Task: estimate the LAK on r2SCAN geometries result for an O atom (bonded to 1 In and 2 Zn; 2.64 Å from the defect) at interstitial H (charge -1; as H on metal; nearest metals In at 1.9 Å, In at 2.1 Å, Ga at 3.1 Å, Zn at 3.3 Å and Zn at 3.5 Å) in amorphous InGaZnO4 of low density (5.24 g/cm³) (remark: such values missed their lab check; a learned potential made the glass; usually not the lowest form at this charge).
Answer: NQCC C_Q for ¹⁷O 4.59 MHz